DFT results

In$_3$Rh [Cmcm] (pressurized to 4 GPa) was studied in PET-MAD-S 1.6 (machine-learned potential), where its relative enthalpy ΔH vs. the P42/mnm polymorph equals -24.78 meV per atom.
Within DFT-PBEsol, SrCo2GeP [Cm] is found to have a magnetic moment of 0.1 μB per atom.
Within HISS, Fe3B [I-42m] (+3% biaxial strain in the (001) plane, other dimensions held) is found to have a magnetic moment of 2.0 μB per atom.
Within DFT-HSE06, Cd4Pd2GaAl [P-6m2] is found to have a N(E) within ~0.2 eV of E$_F$ of 0.184 states/eV per atom.
Ga2Al4P5As [Cm] was studied in mBJ (remark: doubtful), where its electron band mass equals 0.38 m_0.
GeCl$_3$F$_3$Si [C2/m] (pressurized to 4 GPa) was studied in HSE06+D3, where its theoretical E$_g$ equals 6.3 eV.
GaSCl [R3m] (fixed AlSCl cell) was studied in HSE06+D3, where its theoretical minimum direct band gap equals 4.008 eV, its G$_H$ equals 12.97 GPa, its Hill-averaged Young's modulus equals 32.92 GPa, its elastic constant C$_{11}$ equals 94.76 GPa, its elastic constant C$_{12}$ equals 26.93 GPa and its elastic constant C$_{13}$ equals 4.00 GPa.
Within DFT-r2SCAN, Li$_5$NI$_2$ [Immm] is found to have a ΔH$_f$ of -1.0 eV per atom.
Within DFT-PBEsol, Sc4TeS2 [Cmcm] (+1% biaxial strain in the (010) plane) is found to have a volume per atom of 20 Å3/atom.
Zn3In2Se6 [R3] was studied in DFT-r2SCAN, where its ΔH$_f$ equals -0.8 eV per atom.
Within DFT-HSE06, NbTaK$_2$O$_6$ [R3m] is found to have a theoretical minimum direct band gap of 3.725 eV.
AgCu2 [Cmcm] (+1.5% shear strain between [100] and [010]) was studied in DFT-HSE06, where its N(E) within ~0.2 eV of E$_F$ equals 0.245 states/eV per atom, its strain-induced change in total energy equals 0.379 meV per atom and its τ equals 0.576 GPa.
LaHfBiO6 [P312] was studied in DFT-r2SCAN, where its bulk modulus B$_0$ equals 127 GPa.
Within PET-OMat-S (machine-learned potential), CsCl-type YMg (remark: without LO-TO splitting) is found to have a highest phonon wavenumber at q = 0 (without LO–TO splitting) of 220 1/cm.
Within DFT-HSE06, CaLaBiZrO6 [R3] (on the lattice of SrLaBiZrO6) is found to have a mean nearest-neighbour distance of 2.170 angstrom and a Ca-site bond length averaged over the 6 nearest neighbours of 2.403 angstrom.
Within DFT-r2SCAN, delafossite CuFeO2 [R-3m] is found to have a highest spin moment of any atom of 4.102 Bohr magnetons. As measured, it has an ordered moment of 4.4 μB (delafosite, for Fe).
NiIrTi$_6$ [Pm$\bar{3}$] was studied in v2-sregTM, where its N(E) within ~0.2 eV of E$_F$ equals 1.321 states/eV per atom.
MoWNbTe$_6$ [P3m1] was studied in HSEsol+SOC, where its theoretical E$_g$ equals 0.0 eV.
α-titanium was studied in optB88-vdW (remark: without LO-TO splitting), where its highest phonon wavenumber at q = 0 (without LO–TO splitting) equals 193 1/cm.
Ag2SiS3 [P21/c] (+1% uniaxial strain along [010]) was studied in DFT-HSE06, where its theoretical minimum direct band gap equals 2.736 eV.
Pt$_3$ReSc$_2$Si$_4$ [P$\bar{4}$m2] was studied in PBEsol+SOC, where its N(E) within ~0.2 eV of E$_F$ equals 0.445 states/eV per atom.
Within DFT-HSE06, Ga$_3$BPAs$_2$Sb [P1] is found to have a ΔH$_f$ of -0.2 eV per atom.
Within LAK, Al$_3$PtNi$_4$ [P4/mmm] (remark: doubtful: it includes the strain energy of another functional's geometry) is found to have a ΔH$_f$ of -0.5 eV per atom.
Cu2In2S3Te [C2] (at 2 GPa) was studied in DFT-HSE06, where its theoretical minimum direct band gap equals 1.244 eV.